Calculations on cyclic C(CHCH2)CCCHCH adsorbed on Si-terminated NiSi2(111) with rev-vdW-DF2 yield a shortest adsorbate-to-substrate C–Si bond distance of 1.88 Å, a shortest adsorbate-to-substrate C–Ni bond distance of 2.24 Å and a longest C–C bond in the adsorbed species of 1.48 Å.
Calculations on cyclic C(CHCH3)CHCHCHCH adsorbed on Si-terminated CoSi2(111) with rev-vdW-DF2 yield a shortest adsorbate-to-substrate C–Si bond distance of 1.96 Å, a shortest adsorbate-to-substrate C–Co bond distance of 2.29 Å and a longest C–C bond in the adsorbed species of 1.52 Å.
Calculations on CH2CCHC(CH2)O adsorbed on Si-terminated PtSi(011) (axes b < a < c) with rev-vdW-DF2 yield a shortest adsorbate-to-substrate C–Si bond distance of 1.90 Å, a shortest adsorbate-to-substrate O–Si bond distance of 1.72 Å, a longest C–C bond in the adsorbed species of 1.49 Å and a C–O bond length in the adsorbate of 1.37 Å.
With rev-vdW-DF2, we obtain for cyclo[CCHCHCHCH] adsorbed on Ni/Si-terminated NiSi(111) precovered with 13.0 Si per nm² (surface cell area 1.16 nm²) a shortest adsorbate-to-substrate C–Si bond distance of 1.87 Å, a longest C–C bond in the adsorbed species of 1.51 Å and a longest carbon-hydrogen bond length in the adsorbate of 1.10 Å.
With rev-vdW-DF2, we obtain for cyclo[CCCHCHCHCH]/C54-TiSi2(111), Si-terminated a shortest adsorbate-to-substrate C–Si bond distance of 1.89 Å, a shortest adsorbate-to-substrate C–Ti bond distance of 2.47 Å and a longest C–C bond in the adsorbed species of 1.43 Å.
With rev-vdW-DF2, we obtain for CO adsorbed on the Si-precovered (13.7 nm⁻²), Co/Si-terminated (100) surface of CoSi (surface cell area 1.17 nm²) (remark: an adsorbed state may be short-lived) a shortest adsorbate-to-substrate C–Si bond distance of 1.96 Å and a C–O bond length in the adsorbate of 1.19 Å.
With rev-vdW-DF2, we obtain for cyclo[CCHCHCHCH]/RhSi(011) (MnP type, Si termination, axes b < a < c) a shortest adsorbate-to-substrate C–Si bond distance of 1.90 Å, a shortest adsorbate-to-substrate C–Rh bond distance of 2.30 Å, a longest C–C bond in the adsorbed species of 1.53 Å and a longest carbon-hydrogen bond length in the adsorbate of 1.10 Å.
With rev-vdW-DF2, we obtain for CH2NH adsorbed on Si-terminated tetragonal MoSi2(112) a shortest adsorbate-to-substrate C–Si bond distance of 1.93 Å, a shortest adsorbate-to-substrate N–Si bond distance of 1.75 Å, a C–H bond length in the adsorbate of 1.10 Å, a C–N bond length in the adsorbate of 1.47 Å and a N–H bond length in the adsorbate of 1.02 Å.